Formula; System; Functional; Remark; Result
the aqueous cleavage of the Si-O bond of Si(OH)2-O in the ring Si(OH)2O(SiH2O) (a cluster model of strained SiO2) by HF2⁻; 3 further explicit waters, etchant at 1 mol/L, associative path; PBE0-D3(BJ)/SMD//B3LYP-D4; "this method missed its lab check; the change with temperature is unreliable"; per-bond log10 TST rate (rate in s⁻¹) for 1 M etchant at T = 80 °C 8.0
Cu_Te in free-standing monolayer 2H-MoTe2; -; rev-vdW-DF2; -; thermodynamically stable charge state with the Fermi level at mid-gap 0.00 e
clean Cu2O(111); ordered monolayer of the sulfonic acid C8H18O3S (R-SO3H → RSO3* + H*, R = octyl, H* on a surface anion), 3.23 molecules/nm², 1 per cell; rev-vdW-DF2; "this kind of calculation missed its lab check; such changes were mostly too negative; a non-stoichiometric surface may be more stable; includes a rearrangement of the surface"; surface-dipole contribution to the work function change on coating (vacuum-level step, no band bending) -0.80 eV
Mo(CH2CHCHCH2)3* dissociation to Mo(CH2CHCHCH2)2(CH2CHCCH2)* + H* at the (110) surface of molybdenum; -; optB88-vdW//rev-vdW-DF2; this method puts whole depositions too far uphill; energy of reaction with all species adsorbed separately -0.55 eV
Ta(NtBu)(NEt2)3 adsorbed on Si0.5Ge0.5(100)-(2×1), with one H on each dimer atom; 0.41 intact molecules per nm²; RPBE-D3//r2SCAN+rVV10; "not checked against measurements; one random arrangement of the alloy"; energy of adsorption, negative when adsorption is favorable -0.77 eV
amorphous phase of In-Ga-Zn-O with 3:1:2 cation stoichiometry; "Zn atom (neighbours O at 1.91, 1.99, 2.06 and 2.18 Å; nearest metal Zn at 2.67 Å; 2.04 Å from the defect) at an O vacancy (charge +2; the missing O was bonded to 1 In, 2 Ga and 1 Zn; nearest metals Zn at 2.0 Å, In at 2.1 Å, Ga at 2.2 Å, Ga at 2.3 Å and In at 3.7 Å)"; LAK ΔSCF on r2SCAN geometries; "not checked against measurements; a learned potential made the glass; includes a lasting rearrangement of the glass; without the cell's charged background, about 0.2 eV higher per unit of positive charge"; ΔEB(Zn 2p) with respect to the pristine-film Zn average 0.45 eV
gas-phase dissociative ionization e⁻ + SiH2(OSiMe3) → SiH2⁺ + OSiMe3 + 2 e⁻; -; B2GP-PLYP-D3(BJ)//ωB97X-D3(BJ); not checked against measurements; minimum energy thermochemically required for the reaction at 0 K 13.55 eV
yttrium-doped R3m InGaZnO4 with a dopant concentration of 3.1×10²¹ cm⁻³ (25% of the gallium sites); Ga and Zn ordered into separate layers, periodic impurities in the neutral charge state, lattice vectors from r2SCAN before doping, SOC off; LAK on r2SCAN geometries; the same calculation in HSE06 missed its lab check; calculated change in Eg with doping (host-like valence edge to host-like conduction edge) 0.182 eV